Simulation summary

decomposition of surface-bound RhCl(CO)2 to surface-bound Rh(CO)2 and Cl on Rh(211) already carrying 5.6 Cl adatoms per nm², 1.07 nm² surface supercell / harmonic transition-state theory on rev-vdW-DF2 (remark: this method missed its lab check on clean surfaces' barriers; any barrier to entering the layer is left out; no saddle, and the path may rise further; may be too fast, as any rise to the separated fragments isn't counted) / log10 of the reactive sticking probability at 300 °C, assuming no blocking by the layer: 0.0
Mo(N(CH3)2)4* → Mo(N(CH3)2)3* + N(CH3)2* on Si-precovered Mo(110) (11.4 Si nm⁻²), 1.75 nm² surface supercell / harmonic transition-state theory on RPBE//rev-vdW-DF2 (remark: the surface itself rearranges; DFT didn't follow the whole path; may be too fast, as any rise to the separated fragments isn't counted) / log10 of the reaction probability per gas-surface collision at 300 °C: -16.7